Simulation summary

substitutional oxygen defect (O_C) near the SiO₂-on-SiC interface (4H polytype, (11-20) plane), interface 1, 2.5 Å inside the 4H-SiC; r2SCAN meta-GGA (remark: one site in one model; one charge is only metastable; the same calculation in HSE06 missed its lab check); defect level (+2/+1) above E_V of 4H-SiC -0.66 eV